First-principles data

Calculations on a ZrTaOs(110) slab (Imma, no. 74) with r²SCAN yield a surface energy of 2.69 J/m2.
With r²SCAN, we obtain for stannite Ag₂ZnSnS₄ a volume of 22.9 Å³/atom.